RhPdIn2 intermetallic (space group P4/mmm, #123), neutral interstitial C atom, 32-atom cell by HSEsol -> density of states within about 0.4 eV of the Fermi level 0.321 states/eV per atom
tetragonal HgAg2I4, neutral antisite Hg on the Ag sublattice (site 1 of 2), 35-atom cell, from the pure elements by r2SCAN+D4 (remark: doubtful: it includes the strain energy of another functional's geometry) -> formation energy 0.88 eV
ordered In0.5Al0.5As0.625Sb0.375 (space group Cm, #8) by OFR2 -> theoretical widest gap near the Fermi level 0.271 eV, theoretical gap between filled and empty levels 0.271 eV
RuRh2Pd intermetallic (space group P4/mmm, #123) by r²SCAN -> density of states within about 0.4 eV of the Fermi level 1.103 states/eV per atom
ordered Mg0.5Hg0.5S, (010) surface slab, about 9 Å thick (on the ordered crystal's own axes) by r²SCAN -> theoretical smallest direct gap 1.899 eV
FrCdP (francium cadmium phosphide) (space group P4/nmm, #129), (100)-oriented surface, 15.7 Å film by r²SCAN -> surface energy 0.40 J/m²
ordered PbSn2S1.5Se1.5 (space group P3m1, #156), In-for-Sn substitution (site 4 of 4), 1 in 12 by AM05 -> theoretical gap between filled and empty levels 0.000 eV
Ni2B (nickel boride) (space group Pnma, #62) by AM05 -> density of states within about 0.4 eV of the Fermi level 0.595 states/eV per atom
Ti4CuGaN2 (space group P-6m2), (11-20) surface, 7.4 Å film by r²SCAN -> density of states within about 0.2 eV of the Fermi level 0.614 states/eV per atom
CaZn2Sb2 (calcium zinc antimonide) (space group Amm2, #38), (010)-oriented surface, 12.9 Å film by HSE (remark: doubtful: it includes the strain energy of another functional's geometry) -> surface energy 0.48 J/m²
MnIr5 intermetallic, (010) surface slab, about 11 Å thick by LDA -> net magnetic moment 0.26 μB per atom
Ni2AuSn4 intermetallic (space group R-3m, #166), (11-20)-oriented surface, 8.4 Å film by HSE -> theoretical band gap 0.00 eV
Ca4Zn3In intermetallic (space group I4/mmm, #139), neutral antisite Ca on the In sublattice, 32-atom cell, from the pure elements by HSE (remark: doubtful: it includes the strain energy of another functional's geometry) -> formation energy 1.92 eV
SrGa5 intermetallic (space group P6/mmm, #191), (11-20)-oriented surface, 11.4 Å film by r²SCAN (remark: doubtful) -> density of states within about 0.2 eV of the Fermi level 0.448 states/eV per atom
Fe4PtNi3 (space group Pmma), neutral Ni vacancy (site 2 of 3), 32-atom cell by GGA-PBEsol -> density of states within about 0.4 eV of the Fermi level 0.947 states/eV per atom, spin polarisation near the Fermi level -31.36 %, net spin moment of the cell 50.11 μB, largest spin moment on one atom 2.700 μB
Ir2PtCoGe2Si6 (space group Pm, #6) by PET-OMat-S (machine-learned potential) -> transverse speed of sound in a polycrystal 1.677 km/s, elastic Debye temperature 226.6 K
MgSnO2 (magnesium tin oxide) (space group Ama2, #40) by GGA-PBEsol -> formation energy -1.82 eV per atom
Sr3ScRhO6 (strontium scandium rhodium oxide) (space group R-3c, #167), Mn-for-Rh substitution, 1 in 4 by GGA-PBEsol -> net spin moment of the cell 4 μB, largest spin moment on one atom 3.224 μB
Sc4FeTe (scandium iron telluride) (space group C2/c, #15), (010)-oriented surface, 12.1 Å film by optB88-vdW (remark: doubtful: it includes the strain energy of another functional's geometry) -> surface energy 0.89 J/m²
CaMo2Ge2C (space group P4/mmm), neutral Mo vacancy, 24-atom cell, from the pure elements by GGA-PBEsol -> formation energy 2.90 eV
Hf4Bi2AsP (space group P-3m1) by LAK -> density of states within about 0.4 eV of the Fermi level 0.267 states/eV per atom
Hf2IrSi2 (hafnium iridium silicide) (space group C2/m, #12), Al-for-Si substitution, 1 in 12 by HSEsol -> density of states within about 0.4 eV of the Fermi level 0.252 states/eV per atom
Fe2Pd8Al intermetallic (space group C2/m, #12), (100)-oriented surface, 6.6 Å film by HSE -> density of states within about 0.2 eV of the Fermi level 0.383 states/eV per atom, spin polarisation near the Fermi level -29.54 %, largest spin moment on one atom 3.645 μB
RbFeO6I (space group P312), (11-20) surface, 5.0 Å film by r²SCAN -> ionization potential 7.04 eV